Simulation summary

Ge-substituted BAs (F-43m, As-site dopant fraction 3.12%, dopant concentration 1.1×10²¹ cm⁻³), periodic neutral impurities, r2SCAN lattice of the undoped host, spin-orbit coupling neglected by LAK on r2SCAN geometries (remark: not checked against measurements) → ΔE_VBM (doped minus undoped, host cores aligned) 0.150 eV, valence-band-edge spectral weight after doping 97 %, percentage contribution of germanium to the valence band maximum (VBM) 4.2 %, doping-induced conduction band edge shift (aligned at the host cores) 0.078 eV, spectral weight P_Km(k) of the conduction band edge state 99 %, Ge contribution to the conduction band minimum 1.0 %
Te-substituted BP (F-43m, P-site dopant fraction 6.25%, dopant concentration 2.7×10²¹ cm⁻³), periodic neutral impurities, r2SCAN lattice of the undoped host, spin-orbit coupling neglected by TASK on r2SCAN geometries (remark: not checked against measurements) → ΔE_VBM (doped minus undoped, host cores aligned) -0.088 eV, valence-band-edge spectral weight after doping 98 %, percentage contribution of tellurium to the valence band maximum (VBM) 5.0 %, doping-induced conduction band edge shift (aligned at the host cores) -0.186 eV, spectral weight P_Km(k) of the conduction band edge state 99 %, Te contribution to the conduction band minimum 7.9 %
γ-InSe (R3m) doped with Cd on 2% of the In sites (3.4×10²⁰ cm⁻³), 3D bulk layered phase, charge-neutral ordered dopants, site bonded to 3 Se and 1 In, upper half of its layer along z, undoped r2SCAN+rVV10 cell, 3m dopant site, no spin-orbit by r2SCAN on r2SCAN+rVV10 geometries (remark: not checked against measurements; another form is close in energy, and other methods may prefer it) → ΔE_VBM (doped minus undoped, host cores aligned) 0.049 eV, valence-band-edge spectral weight after doping 97 %, percentage contribution of cadmium to the valence band maximum (VBM) 1.3 %, doping-induced conduction band edge shift (aligned at the host cores) 0.040 eV, spectral weight P_Km(k) of the conduction band edge state 99 %, Cd contribution to the conduction band minimum 0.5 %
rhombohedral InGaZnO4 (R3m) with P substituting for 11.1% of the In (1.4×10²¹ dopants per cm³), gallium and zinc occupying different crystal layers, neutral dopant superlattice, r2SCAN cell parameters of the undoped host, site symmetry m (C_s), SOC excluded by r2SCAN (remark: not checked against measurements; another form is close in energy, and other methods may prefer it) → ΔE_VBM (doped minus undoped, host cores aligned) 0.043 eV, valence-band-edge spectral weight after doping 77 %, percentage contribution of phosphorus to the valence band maximum (VBM) 0.2 %
InAs (F-43m) with Hg replacing 1.56% of the In atoms (2.8×10²⁰ cm⁻³), ordered neutral dopants, r2SCAN+rVV10 lattice parameters of the pristine host, spin-orbit coupling neglected by LAK on r2SCAN geometries (remark: not checked against measurements) → ΔE_VBM (doped minus undoped, host cores aligned) 0.077 eV, valence-band-edge spectral weight after doping 90 %, percentage contribution of mercury to the valence band maximum (VBM) 3.3 %, doping-induced conduction band edge shift (aligned at the host cores) 0.015 eV, spectral weight P_Km(k) of the conduction band edge state 100 %, Hg contribution to the conduction band minimum 0.7 %
2H-WSe2 (P63/mmc) with F on 2.08% of the Se sites (6.7×10²⁰ cm⁻³), bulk layered crystal, periodic array of neutral dopants, at the undoped r2SCAN+rVV10 lattice, site symmetry m, no spin-orbit coupling by TASK on r2SCAN+rVV10 geometries (remark: not checked against measurements; another form is close in energy, and other methods may prefer it) → ΔE_VBM (doped minus undoped, host cores aligned) -0.006 eV, valence-band-edge spectral weight after doping 98 %, percentage contribution of fluorine to the valence band maximum (VBM) 0.2 %, E_v(minority spin) − E_v(majority spin) 0.022 eV, doping-induced conduction band edge shift (aligned at the host cores) 0.009 eV, spectral weight P_Km(k) of the conduction band edge state 92 %
Zn2SnO4 (P4122) doped with 3.1×10^21 cm^-3 Si on Sn sites (25% substitution), periodic neutral impurities, r2SCAN lattice of the undoped host, spin-orbit coupling neglected by r2SCAN (remark: not checked against measurements) → ΔE_VBM (doped minus undoped, host cores aligned) 0.079 eV, valence-band-edge spectral weight after doping 92 %, percentage contribution of silicon to the valence band maximum (VBM) 0.1 %, doping-induced conduction band edge shift (aligned at the host cores) 0.089 eV, spectral weight P_Km(k) of the conduction band edge state 99 %, Si contribution to the conduction band minimum 2.8 %
Sn-doped diamond (Fd-3m) with [Sn] = 2.8×10²¹ cm⁻³ (1.56 at.% on C sites), periodic neutral impurities, r2SCAN lattice of the undoped host, spin-orbit coupling neglected by LAK on r2SCAN geometries (remark: not checked against measurements) → ΔE_VBM (doped minus undoped, host cores aligned) 0.599 eV, valence-band-edge spectral weight after doping 62 %, percentage contribution of tin to the valence band maximum (VBM) 16 %, doping-induced conduction band edge shift (aligned at the host cores) -0.034 eV, spectral weight P_Km(k) of the conduction band edge state 91 %, Sn contribution to the conduction band minimum 4.1 %